DFT results

At the r²SCAN+D3(BJ)-ATM level, rhombohedral MgGa₂HfO₆ in R3 (uniaxial [112̄0] strain of +2.4%) shows a computed smallest direct gap of 4.318 eV. According to hybrid DFT (HSE06), tetragonal AgZn₂AlTe₄ in I4̄2m has a computed smallest direct gap of 2.021 eV. According to HSEsol, tetragonal TiGeO₄ in I4̄m2 (-2.4% isotropic strain within the (001) plane) has a computed smallest direct gap of 4.303 eV. According to hybrid DFT (HSE06), rhombohedral ordered Cd₀.₄Hg₀.₆Te in R3m has a computed smallest direct gap of 0.387 eV.